bixbyite In2O3, Ge substituting for In adjacent to Zn substituting for In, S = 1/2 center of charge +1 and roughly C1 symmetry, on one In site coordinated by 6 O at 2.18 Å on average and another by 6 O at 2.19 Å on average
functional: r2SCAN on HSE06 geometries
remark: a lower, rearranged state exists
net unpaired spin on all germanium atoms combined: 0.00 electrons
net unpaired spin on all indium atoms combined: -0.02 electrons
net unpaired spin on all oxygen atoms combined: 0.99 electrons
net unpaired spin on all zinc atoms combined: 0.03 electrons

diamond-cubic Ge [Fd-3m], Hg on Ge's site, at the measured lattice, charge -1, spin 1/2, about Cs symmetry
functional: HSE06 hybrid DFT
remark: probably depends on the cell's size; sensitive to the k-mesh
net unpaired spin on all germanium atoms combined: 0.90 electrons
net unpaired spin on all mercury atoms combined: 0.10 electrons

rutile GeO2 [P42/mnm, No. 136], Mo substituting for Ge, charge +1, spin 1/2, about D2h symmetry
functional: DD-PBE0 on HSE06 geometries
net unpaired spin on all germanium atoms combined: 0.05 electrons
net unpaired spin on all molybdenum atoms combined: 0.82 electrons
net unpaired spin on all oxygen atoms combined: 0.12 electrons

cubic Y2O3 [Ia-3], Ge on Y's site next to Ge on Y's site, charge -1, spin 1/2, on the Y site with 6 O at a mean 2.28 Å and the Y site with 6 O at a mean 2.28 Å, about C1 symmetry
functional: HSE06 hybrid DFT
remark: this charge is never the stable one
net unpaired spin on all germanium atoms combined: 0.50 electrons
net unpaired spin on all oxygen atoms combined: 0.48 electrons
net unpaired spin on all yttrium atoms combined: 0.02 electrons

beta-Si3N4 [P63/m], Ge on Si's site next to Mg on Si's site, charge -1, spin 1/2, about Cs symmetry
functional: DD-PBE0 on HSE06 geometries
net unpaired spin on all germanium atoms combined: 0.00 electrons
net unpaired spin on all magnesium atoms combined: 0.00 electrons
net unpaired spin on all nitrogen atoms combined: 1.00 electrons
net unpaired spin on all silicon atoms combined: 0.00 electrons

zinc-blende SiGe, Sn substituting for Ge adjacent to a vacant Si site, ordered alloy, near-C3v defect with charge q = 0 and electron spin S = 1
functional: r2SCAN on HSE06 geometries
remark: the ground state is unsure; probably depends on the cell's size
net unpaired spin on all germanium atoms combined: 1.22 electrons
net unpaired spin on all silicon atoms combined: 0.81 electrons
net unpaired spin on all tin atoms combined: -0.02 electrons